{"compound": "bare Cu(111)", "system": "F atom (in F3S, which has no bond to the surface; bonded to S; one of 3 alike) of reacted SF6 (split into F3S (with no bond to the surface) and 3 × F (on Cu)), coverage 1.14 per nm²", "method": "r2SCAN ΔSCF on r2SCAN+rVV10 geometries", "remark": "not checked against measurements; other products may be lower", "F 1s BE shift, initial-state part (adsorbate-free surface WF added, reference: F bonded to S in gas-phase SF₆) [eV]": 0.63}
{"compound": "Ir(111) surface with a 1/4 ML (2×2) oxygen overlayer in fcc hollow sites", "system": "F atom (in a molecule with no bond to the surface; bonded to Cl; F-Cl 1.69 Å) of intact adsorbed ClF3, surface concentration Γ = 0.98 nm⁻²", "method": "r2SCAN ΔSCF on r2SCAN+rVV10 geometries", "remark": "not checked against measurements; partly dissociated, with a bond stretched by over 18%; at best metastable, as a reacted form is lower", "initial-state part of the F 1s shift (relative to F bonded to Cl in gaseous ClF3, 1.61 Å from its heavy neighbour, after adding the adsorbate-free surface's work function) [eV]": -1.43}
{"compound": "bare Pnma-NiSi(010) (shortest cell edge along b)", "system": "F atom (in C4F6, which has no bond to the surface; bonded to C; F-C 1.30 Å; one of 2 alike) of reacted octafluorocyclobutane (split into C4F6 (with no bond to the surface) and 2 × F (on Si)), surface concentration Γ = 0.89 nm⁻²", "method": "r2SCAN ΔSCF on r2SCAN+rVV10 geometries", "remark": "not checked against measurements; the thin slab distorts; the surface is metastable, as it has a lower form; other products may be lower", "F 1s BE shift, initial-state part (adsorbate-free surface WF added, reference: F bonded to C in gas-phase C₄F₈) [eV]": 0.40}
{"compound": "quartz (silica)", "space_group": "P3₂21", "system": "S on the O site complexed with interstitial F (S_O–Fᵢ), charge +1, atom: F with 1 S at 1.63 Å, part of the defect", "method": "r2SCAN ΔSCF", "remark": "such values missed their lab check, which had only other elements", "initial-state component of the F 1s XPS chemical shift, referenced to fluorine substituting for oxygen in the +1 charge state [eV]": -1.20}